Calculated properties

formula, space group, theory, result
LiGeVO5, P2_1/m, r2SCAN, occupation n_4s per Ge atom 0.5; centre of gravity of the occupied Ge 4s states with respect to the top of the valence band -7.23 eV; occupation n_4p per Ge atom 0.9; centre of gravity of the occupied Ge 4p states with respect to the top of the valence band -4.24 eV; occupation n_3d per V atom 2.9; centre of gravity of the occupied V 3d states with respect to the top of the valence band -3.73 eV
Na3NiIn2O6, C2/m, r2SCAN+U, occupation n_3d per Ni atom 8.1; centre of gravity of the occupied Ni 3d states with respect to the top of the valence band -3.22 eV; occupation n_5s per In atom 0.6; centre of gravity of the occupied In 5s states with respect to the top of the valence band -4.84 eV; occupation n_5p per In atom 0.7; centre of gravity of the occupied In 5p states with respect to the top of the valence band -3.27 eV